Computed values

1. SiF2 on clean α-Al2O3(0001), 0.73 intact molecules per nm²: r²SCAN+rVV10 (remark: partly dissociated, with a bond stretched by over 18%; at best metastable, as a reacted form is lower in r2SCAN+rVV10) shortest interfacial F-Al bond, adsorbate F to substrate Al 1.81 Å, shortest interfacial Si-O bond, adsorbate Si to substrate O 1.77 Å, largest change in Si–F bond distance upon adsorption 0.291 Å